At the HSE06-D3//r2SCAN+rVV10 level, ClF<sub>3</sub> on clean GaN(10-10) (coverage 1.01 per nm², reacted: split into Cl (on N) and 3 × F (on Ga), 3 Cl-F bonds opened) (remark: not checked against measurements) shows a reactive adsorption energy from the gas (negative if exothermic) of -8.43 eV.

According to rev-vdW-DF2//r2SCAN+rVV10, SiMe4 adsorbed on fluorinated bixbyite In2O3(111), with 3.4 bridging F per nm² (coverage 0.56 per nm², reacted: split into SiC3H9 (on O) and CH3 (on O), 1 Si-C bond opened) (remark: not checked against measurements; electrons probably enter the slab's conduction band, so it's sensitive to the cell and method; other products may be lower) has a reactive adsorption energy from the gas (negative if exothermic) of -0.64 eV.